{"formula": "AgIrSc2", "sg": "Fm-3m", "case": "at the lattice parameters of Sc2IrCu", "xc": "r2SCAN meta-GGA", "calculated Eg [eV]": 0.00}
{"formula": "Bi4Se2S", "sg": "R-3m", "case": "at 1.5 GPa", "xc": "HSE06+D3(BJ)", "electronic DOS in a window of about ±0.2 eV centered on the Fermi energy [states/eV per atom]": 0.061}
{"formula": "Pd2V3", "sg": "I4/mmm", "xc": "DFT (PBEsol)", "remark": "doubtful: it relaxed to a cell whose proportions differ from the given one's by over 8%", "volume [Å3/atom]": 13.6}
{"formula": "BeCdSSe", "sg": "Pmn2_1", "case": "under biaxial strain of +2.4% in the (001) plane", "xc": "DFT-LDA", "calculated Eg [eV]": 1.69}